Calculated properties

With WC, we obtain for triclinic GaPO2S2 in P1 a calculated smallest direct gap of 3.115 eV.